Calculations on AlN, layered hexagonal, buckling suppressed by constraint, cation-site dopants Mg (16.7%) and Si (16.7%) (in-plane lattice fixed to that of wurtzite (0001) at -3% biaxial strain, one Al$_{32}$Mg$_{8}$Si$_{8}$N$_{48}$ special quasirandom structure) with r2SCAN+rVV10 yield an effective coordination number of aluminum of 3.3, an average bond length of Al of 1.778 Å, an effective coordination number of magnesium of 3.5, an average bond length of Mg of 1.918 Å, an effective coordination number of silicon of 3.3 and an average bond length of Si of 1.673 Å.